Rb2SSe2 (Cmc21) | r2SCAN+rVV10 | nearest neighbours (Se–S): 2.25 Å | nearest neighbours (Rb–S): 3.30 Å